Simulation summary

## Ti diffusion along the Σ5 (001) twist grain boundary in fcc Rh
DFT (PBEsol) results
remark: the same calculation in r2SCAN missed its lab check; may depend on the cell's width
Em of the Ti interstitial/interstitialcy along [310]: 0.71 eV
Em of the Ti interstitial/interstitialcy along [-130]: 0.71 eV